Simulation summary

formula & case & functional & remark & Fermi level, counted upwards from the conduction band minimum, at which the ion takes two electrons and parts into a neutral O vacancy and a distant ion (charge +1) [eV] \\
\hline
F on O's site in amorphous InGaZnO4 & at an O site originally bonded to Zn at 1.97 Å, In at 2.06 Å, In at 2.20 Å, In at 2.21 Å & DD-PBE0 & a learned potential made the glass; not checked against measurements; one site in one model & -0.38 \\